| Crystal | Space group | Case | Method | Remark | Result |
|---|---|---|---|---|---|
| monoclinic gallia | - | defect pair of an O vacancy and Ca at the Ga position, lowest formation energy configuration for each q | hybrid DFT (HSE06) | not checked against measurements | lowest eigenvalue of the elastic dipole tensor in charge state +1, with the Fermi level at the VBM (positive for lattice expansion) 6.6 eV; middle principal elastic dipole moment at charge +1, Fermi level at VBM (sign convention: positive expands the crystal) 11.6 eV; highest principal component of the elastic dipole tensor, P_max (charge state +1, Fermi level at the valence band maximum, positive for expansion of the host) 15.1 eV |
| o-hafnium dioxide | Pca2₁ | defect pair of Ta at the Hf position and C at the O position, lowest formation energy configuration for each q | hybrid DFT (HSE06) | not checked against measurements | lowest eigenvalue of the elastic dipole tensor in charge state +3, with the Fermi level at the VBM (positive for lattice expansion) -0.6 eV; middle principal elastic dipole moment at charge +3, Fermi level at VBM (sign convention: positive expands the crystal) 7.4 eV; highest principal component of the elastic dipole tensor, P_max (charge state +3, Fermi level at the valence band maximum, positive for expansion of the host) 11.6 eV |
| monoclinic zirconium oxide | - | Fe at an interstitial site, at the lowest point of the migration energy curve | DFT (PBEsol) | the supercell may bias an open shell's anisotropy; not checked against measurements | algebraically smallest eigenvalue of P_ij, the elastic dipole tensor, in the 0 charge state (positive if the crystal expands) 1.2 eV; intermediate principal elastic dipole component, charge 0 (sign convention: positive = expansive) 6.1 eV; maximum eigenvalue of the elastic dipole tensor P_ij for q = 0 (positive = expansive) 12.7 eV |
| wurtzite beryllia | P6₃mc | defect pair of an O vacancy and Li at the Be position, lowest formation energy configuration for each q | DFT (r2SCAN) | not checked against measurements | lowest eigenvalue of the elastic dipole tensor in charge state +1, with the Fermi level at the VBM (positive for lattice expansion) 6.5 eV; middle principal elastic dipole moment at charge +1, Fermi level at VBM (sign convention: positive expands the crystal) 10.3 eV; highest principal component of the elastic dipole tensor, P_max (charge state +1, Fermi level at the valence band maximum, positive for expansion of the host) 13.0 eV |
| HfSiO4 | I41/amd | Ni on Hf's site, in its lowest form at each charge | DD-r²SCAN | the supercell may bias an open shell's anisotropy; not checked against measurements | lowest eigenvalue of the elastic dipole tensor in charge state -2, with the Fermi level at the VBM (positive for lattice expansion) 1.3 eV; middle principal elastic dipole moment at charge -2, Fermi level at VBM (sign convention: positive expands the crystal) 1.5 eV; highest principal component of the elastic dipole tensor, P_max (charge state -2, Fermi level at the valence band maximum, positive for expansion of the host) 10.6 eV |
| A-lanthanum(III) oxide | - | defect pair of H at an interstitial site and Zr at the La position, lowest formation energy configuration for each q | hybrid DFT (HSE06) | not checked against measurements | lowest eigenvalue of the elastic dipole tensor in charge state +2, with the Fermi level at the VBM (positive for lattice expansion) -3.0 eV; middle principal elastic dipole moment at charge +2, Fermi level at VBM (sign convention: positive expands the crystal) 0.4 eV; highest principal component of the elastic dipole tensor, P_max (charge state +2, Fermi level at the valence band maximum, positive for expansion of the host) 5.2 eV |
| ordered Hf₀.₅Zr₀.₅O₂ | Pc | defect pair of F at the O position and Al at the Zr position, ordered phase of the alloy, minimum-energy defect configuration at each q | hybrid DFT (HSE06) | not checked against measurements | lowest eigenvalue of the elastic dipole tensor in charge state -2, with the Fermi level at the VBM (positive for lattice expansion) -2.3 eV; middle principal elastic dipole moment at charge -2, Fermi level at VBM (sign convention: positive expands the crystal) 4.3 eV; highest principal component of the elastic dipole tensor, P_max (charge state -2, Fermi level at the valence band maximum, positive for expansion of the host) 9.3 eV |
| theta-Al2O3 | C2/m | interstitial C, in the lowest form on its migration path | DFT (PBEsol) | not checked against measurements | lowest eigenvalue of the elastic dipole tensor in charge state -2, with the Fermi level at the VBM (positive for lattice expansion) 14.4 eV; middle principal elastic dipole moment at charge -2, Fermi level at VBM (sign convention: positive expands the crystal) 16.7 eV; highest principal component of the elastic dipole tensor, P_max (charge state -2, Fermi level at the valence band maximum, positive for expansion of the host) 24.6 eV |
| cubic boron arsenide | F4̄3m | Sb at the B position, lowest formation energy configuration for each q | DFT (r2SCAN) | not checked against measurements | algebraically smallest eigenvalue of P_ij, the elastic dipole tensor, in the 0 charge state (positive if the crystal expands) 19.5 eV; intermediate principal elastic dipole component, charge 0 (sign convention: positive = expansive) 19.5 eV; maximum eigenvalue of the elastic dipole tensor P_ij for q = 0 (positive = expansive) 27.9 eV |
| cubic gallium(III) arsenide | - | defect pair of antisite Ga on the As sublattice and Cu at the Ga position, lowest formation energy configuration for each q | hybrid DFT (HSE06) | - | lowest eigenvalue of the elastic dipole tensor in charge state -1, with the Fermi level at the VBM (positive for lattice expansion) -7.5 eV; middle principal elastic dipole moment at charge -1, Fermi level at VBM (sign convention: positive expands the crystal) 1.0 eV; highest principal component of the elastic dipole tensor, P_max (charge state -1, Fermi level at the valence band maximum, positive for expansion of the host) 6.3 eV |
| wurtzite gallium(III) nitride | P6₃mc | defect pair of a N self-interstitial and Sn at the Ga position, lowest formation energy configuration for each q | DD-r²SCAN | the pair may not be bound; not checked against measurements | lowest eigenvalue of the elastic dipole tensor in charge state +1, with the Fermi level at the VBM (positive for lattice expansion) 17.3 eV; middle principal elastic dipole moment at charge +1, Fermi level at VBM (sign convention: positive expands the crystal) 21.7 eV; highest principal component of the elastic dipole tensor, P_max (charge state +1, Fermi level at the valence band maximum, positive for expansion of the host) 33.4 eV |
| 4H-silicon carbide | - | defect pair of antisite Si on the C sublattice and F at the C position, lowest formation energy configuration for each q | hybrid DFT (HSE06) | not checked against measurements | lowest eigenvalue of the elastic dipole tensor in charge state +3, with the Fermi level at the VBM (positive for lattice expansion) 23.9 eV; middle principal elastic dipole moment at charge +3, Fermi level at VBM (sign convention: positive expands the crystal) 27.2 eV; highest principal component of the elastic dipole tensor, P_max (charge state +3, Fermi level at the valence band maximum, positive for expansion of the host) 38.4 eV |
| magnesia | Fm3̄m | defect pair of a Mg vacancy and Li at the Mg position, at the lowest point of the migration energy curve | hybrid DFT (HSE06) | the pair may not be bound; a rival form or path lies close; not checked against measurements | lowest eigenvalue of the elastic dipole tensor in charge state -3, with the Fermi level at the VBM (positive for lattice expansion) 5.6 eV; middle principal elastic dipole moment at charge -3, Fermi level at VBM (sign convention: positive expands the crystal) 8.3 eV; highest principal component of the elastic dipole tensor, P_max (charge state -3, Fermi level at the valence band maximum, positive for expansion of the host) 8.3 eV |
| silicon-I | - | defect pair of a substitutional Se dopant and a substitutional Sb dopant, lowest formation energy configuration for each q | hybrid DFT (HSE06) | - | lowest eigenvalue of the elastic dipole tensor in charge state +1, with the Fermi level at the VBM (positive for lattice expansion) 6.1 eV; middle principal elastic dipole moment at charge +1, Fermi level at VBM (sign convention: positive expands the crystal) 6.1 eV; highest principal component of the elastic dipole tensor, P_max (charge state +1, Fermi level at the valence band maximum, positive for expansion of the host) 16.3 eV |
| cubic scandium(III) oxide | Ia3̄ | defect pair of N at the O position and N at the O position, lowest formation energy configuration for each q | hybrid DFT (HSE06) | the supercell may bias an open shell's anisotropy; not checked against measurements | lowest eigenvalue of the elastic dipole tensor in charge state +2, with the Fermi level at the VBM (positive for lattice expansion) 1.2 eV; middle principal elastic dipole moment at charge +2, Fermi level at VBM (sign convention: positive expands the crystal) 8.2 eV; highest principal component of the elastic dipole tensor, P_max (charge state +2, Fermi level at the valence band maximum, positive for expansion of the host) 13.1 eV |
| alpha-quartz silicon dioxide | - | defect pair of H at an interstitial site and Zr at the Si position, lowest formation energy configuration for each q | DD-r²SCAN | not checked against measurements | lowest eigenvalue of the elastic dipole tensor in charge state -1, with the Fermi level at the VBM (positive for lattice expansion) 2.7 eV; middle principal elastic dipole moment at charge -1, Fermi level at VBM (sign convention: positive expands the crystal) 7.8 eV; highest principal component of the elastic dipole tensor, P_max (charge state -1, Fermi level at the valence band maximum, positive for expansion of the host) 10.9 eV |